First-principles data

crystal	case	theory	remark	Bader charge of the attacked La [e]	Bader charge of the leaving O [e]
glassy La2Hf2O7	reaction La-O + NH3 → La-NH2 + H-O of one molecule with one La-O bond, at one 2.43 Å bond picked for a low transition state, with the attacked La bonded to 5 O, and the leaving O to 1 Hf and 2 La at angles of 118° and 129° to the bond, before the molecule comes	r2SCAN+rVV10	a learned potential made the glass	2.14	-1.34